First-principles data

| formula | case | method | remark | result |
|---|---|---|---|---|
| α-cristobalite SiO2(101) surface with 4.9 single silanols/nm² | etch step (*O)3Si(SH) + HF(g) + H2O(g) → (*O)3SiF + H2O(g) + H2S(g) (HF replacing SH, with H2O as the proton's relay), simulation box with 1.63 nm² in-plane area | transition-state theory on HSE06-D3(BJ)//r2SCAN+rVV10 | r2SCAN+rVV10 missed its lab check on barriers | log10 of the forward rate constant (s⁻¹) at 25 °C, starting from the adsorbed reactant -10.4; log10 of the forward rate constant (s⁻¹) at 250 °C, starting from the adsorbed reactant -1.2; log10 of the forward rate constant (s⁻¹) at 600 °C, starting from the adsorbed reactant 3.7 |
| otherwise H-covered Si(001)-2×1, strained by −3.0% in its plane | reaction Cl* + H* → HCl(g) (recombinative desorption; both atoms leave one Si atom) with both atoms from the first of two neighbouring top atoms that aren't dimerised (SiH-Cl and SiH-H), 2.22 nm² cell | transition-state theory on RPBE//r2SCAN+rVV10 | r2SCAN+rVV10 missed its lab check on barriers | base-10 logarithm of the barrier-crossing rate constant in s⁻¹ at 400 °C -2.1; base-10 logarithm of the barrier-crossing rate constant in s⁻¹ at 600 °C 1.6; base-10 logarithm of the barrier-crossing rate constant in s⁻¹ at 800 °C 3.9; base-10 logarithm of the barrier-crossing rate constant in s⁻¹ at 1000 °C 5.5 |
| otherwise H-saturated Si(001)(2×1) | reaction Si2H6(g) → SiH3* + SiH3* (dissociative adsorption; SiH3 goes to the P atom and SiH3 to the Si atom) at the two atoms of one dimer (bare Si and bare P), slab model with a 2.36 nm² lateral cell | transition-state theory on HSE06-D3(BJ)//r2SCAN+rVV10 with a ωB97M-V cluster correction | r2SCAN+rVV10 missed its lab check on barriers | base-10 logarithm of the rate constant (s⁻¹) at 800 °C, with the adsorbed state as the initial state 9.5; base-10 logarithm of the rate constant (s⁻¹) at 1000 °C, with the adsorbed state as the initial state 10.0 |
| hydroxylated (0001) surface of α-Al2O3 with a bridging OH density of 15.3 nm⁻² | reaction O-H* + Ta(NMe2)5 → O-Ta(NMe2)4* + HNMe2 (first ligand exchange), slab model with a 1.37 nm² lateral cell | transition-state theory on ωB97M-V//r2SCAN+rVV10 | r2SCAN+rVV10 missed its lab check on barriers | base-10 logarithm of the rate constant (s⁻¹) at 100 °C, with the adsorbed state as the initial state -2.9; base-10 logarithm of the rate constant (s⁻¹) at 200 °C, with the adsorbed state as the initial state 0.5; base-10 logarithm of the rate constant (s⁻¹) at 300 °C, with the adsorbed state as the initial state 2.7; base-10 logarithm of the rate constant (s⁻¹) at 400 °C, with the adsorbed state as the initial state 4.3 |
| β-Si3N4(0001) surface with 6.0 NH2/nm² and 6.0 NH/nm² | reaction N-SiH2(NEt2)* + NH3 → N-SiH2(NH2)* + HNEt2 (co-reactant's ligand exchange; following N-H* + SiH2(NEt2)2 → N-SiH2(NEt2)* + HNEt2; the grafted Si is bonded to one NH of the surface), slab model with a 1.50 nm² lateral cell | transition-state theory on ωB97M-V//r2SCAN+rVV10 with a CCSD(T) cluster correction | r2SCAN+rVV10 missed its lab check on barriers | base-10 logarithm of the rate constant (s⁻¹) at 300 °C, with the adsorbed state as the initial state -1.5; base-10 logarithm of the rate constant (s⁻¹) at 400 °C, with the adsorbed state as the initial state 0.5 |
| otherwise unpassivated Si(001)-(2×1) | reaction Cl* + H* → HCl(g) (recombinative desorption) at facing atoms of two dimer rows (Si-Cl and Ge-H), slab model with a 2.36 nm² lateral cell | transition-state theory on rev-vdW-DF2//r2SCAN+rVV10 | r2SCAN+rVV10 missed its lab check on barriers; a state with two lone dangling bonds may have a lower, spin-polarized form; the products lie above the transition state | base-10 logarithm of the barrier-crossing rate constant in s⁻¹ at 400 °C 2.8; base-10 logarithm of the barrier-crossing rate constant in s⁻¹ at 600 °C 5.2; base-10 logarithm of the barrier-crossing rate constant in s⁻¹ at 800 °C 6.8; base-10 logarithm of the barrier-crossing rate constant in s⁻¹ at 1000 °C 7.8 |
| uncovered Mo(110) surface | reaction F* + H* → HF (ligand's removal by adsorbed hydrogen; following HF → F* + H*), slab model with a 1.12 nm² lateral cell | transition-state theory on rev-vdW-DF2//r2SCAN+rVV10 | not checked against measurements; the products lie above the transition state | base-10 logarithm of the barrier-crossing rate constant in s⁻¹ at 100 °C -9.8; base-10 logarithm of the barrier-crossing rate constant in s⁻¹ at 200 °C -4.8; base-10 logarithm of the barrier-crossing rate constant in s⁻¹ at 300 °C -1.5; base-10 logarithm of the barrier-crossing rate constant in s⁻¹ at 400 °C 0.8 |
| W(110) with a terrace Cl density of 0.9 per nm² | etch step *WO2 + *Cl → WO2Cl(g) (the W is an adatom, and takes Cl from the terrace), periodic surface cell, 1.13 nm² in area | transition-state theory on RPBE//r2SCAN+rVV10 | not checked against measurements; a higher saddle may lie on the way; the products lie above the transition state | log10 of the first-order rate constant k (s⁻¹) for crossing the barrier at 25 °C -4.9; log10 of the first-order rate constant k (s⁻¹) for crossing the barrier at 250 °C 2.7; log10 of the first-order rate constant k (s⁻¹) for crossing the barrier at 600 °C 6.8 |
| clean Si(001)-2×1, with its top layer of Sb | reaction Ge (adatom) + Sb (top layer) → Ge (top layer) + Sb (adatom) (an adatom's exchange into the top layer), 2.36 nm² cell | transition-state theory on rev-vdW-DF2//r2SCAN+rVV10 | not checked against measurements | base-10 logarithm of the barrier-crossing rate constant in s⁻¹ at 400 °C 6.8; base-10 logarithm of the barrier-crossing rate constant in s⁻¹ at 600 °C 8.1; base-10 logarithm of the barrier-crossing rate constant in s⁻¹ at 800 °C 8.9; base-10 logarithm of the barrier-crossing rate constant in s⁻¹ at 1000 °C 9.5 |
| hydroxylated monoclinic HfO2(001), with 7.6 bridging OH per nm² | reaction O-H* + Ti(OiPr)4 → O-Ti(OiPr)3* + iPrOH (first ligand exchange), 1.06 nm² cell | transition-state theory on rev-vdW-DF2//r2SCAN+rVV10 | r2SCAN+rVV10 missed its lab check on barriers; a lower path may exist; crowded by its periodic images | base-10 logarithm of the rate constant (s⁻¹) at 100 °C, with the adsorbed state as the initial state 8.7; base-10 logarithm of the rate constant (s⁻¹) at 200 °C, with the adsorbed state as the initial state 9.6; base-10 logarithm of the rate constant (s⁻¹) at 300 °C, with the adsorbed state as the initial state 10.1; base-10 logarithm of the rate constant (s⁻¹) at 400 °C, with the adsorbed state as the initial state 10.5 |
| bare AlN(10-10) | etch step *NH2 + *NH → *N + NH3(g) (NH3 forming from NH2 and a neighbouring NH; once the site has reacted with 3 HF), 0.93 nm² cell | transition-state theory on ωB97M-V//r2SCAN+rVV10 | not checked against measurements; the initial surface may have a lower form; the products lie above the transition state | log10 of the first-order rate constant k (s⁻¹) for crossing the barrier at 25 °C -39.9; log10 of the first-order rate constant k (s⁻¹) for crossing the barrier at 250 °C -16.9; log10 of the first-order rate constant k (s⁻¹) for crossing the barrier at 600 °C -4.7 |
| otherwise clean Si(001) 2×1 surface with one Sn atom in the nearest equivalent outermost-layer site not bonded to the site | reaction H* + H* → H2(g) (recombinative desorption) at the two atoms of one dimer (Si-H and Si-H), slab model with a 2.36 nm² lateral cell | transition-state theory on r2SCAN+rVV10 | this method missed its lab check on barriers | base-10 logarithm of the barrier-crossing rate constant in s⁻¹ at 400 °C -4.4; base-10 logarithm of the barrier-crossing rate constant in s⁻¹ at 600 °C -0.3; base-10 logarithm of the barrier-crossing rate constant in s⁻¹ at 800 °C 2.3; base-10 logarithm of the barrier-crossing rate constant in s⁻¹ at 1000 °C 4.1 |
| H-covered Ge(001)-2×1, strained by +1.5% in its plane | reaction H* + H* → H2(g) (recombinative desorption) at neighbouring atoms of two dimers in one row (Ge-H and Ge-H), slab model with a 2.64 nm² lateral cell | transition-state theory on r2SCAN+rVV10 | this method missed its lab check on barriers | base-10 logarithm of the barrier-crossing rate constant in s⁻¹ at 300 °C -0.9; base-10 logarithm of the barrier-crossing rate constant in s⁻¹ at 400 °C 1.2; base-10 logarithm of the barrier-crossing rate constant in s⁻¹ at 500 °C 2.8 |
| 2×2-reconstructed GaN(0001) with N adatoms and H termination outside the reaction site | reaction C2H5* + H* → C2H6(g) (recombinative desorption) at an adatom and the nearest rest atom (N-C2H5 and Ga-H), slab model with a 1.05 nm² lateral cell | transition-state theory on rev-vdW-DF2//r2SCAN+rVV10 | r2SCAN+rVV10 missed its lab check on barriers; the reference surface relaxed to a lower form | base-10 logarithm of the barrier-crossing rate constant in s⁻¹ at 700 °C -2.7; base-10 logarithm of the barrier-crossing rate constant in s⁻¹ at 900 °C 0.5; base-10 logarithm of the barrier-crossing rate constant in s⁻¹ at 1100 °C 2.8 |
| H-covered Al0.25Ga0.75N(0001)-2×2 with N adatoms | reaction Mg(C5H5)2(g) + H* → MgC5H5* + C5H6(g) (exchange with a surface group; the molecule's C atom bonds to the surface group's H atom, and the rest of the molecule stays on the surface) at a surface N adatom, 1.04 nm² cell | transition-state theory on r2SCAN+rVV10 | not checked against measurements; a higher saddle may lie on the way; one random arrangement of the alloy; the products lie above the transition state; the saddle covers only a later part of the step | log₁₀ of the first-order rate constant for crossing the barrier from the start of the path, in s⁻¹, at 700 °C 6.3; log₁₀ of the first-order rate constant for crossing the barrier from the start of the path, in s⁻¹, at 900 °C 7.4; log₁₀ of the first-order rate constant for crossing the barrier from the start of the path, in s⁻¹, at 1100 °C 8.2 |
| bare Ir(111) | reaction Cl* + H* → HCl (ligand's removal by adsorbed hydrogen; following HCl → Cl* + H*), 1.02 nm² cell | transition-state theory on rev-vdW-DF2//r2SCAN+rVV10 | not checked against measurements; the products lie above the transition state | base-10 logarithm of the barrier-crossing rate constant in s⁻¹ at 100 °C -0.4; base-10 logarithm of the barrier-crossing rate constant in s⁻¹ at 200 °C 2.5; base-10 logarithm of the barrier-crossing rate constant in s⁻¹ at 300 °C 4.4; base-10 logarithm of the barrier-crossing rate constant in s⁻¹ at 400 °C 5.8 |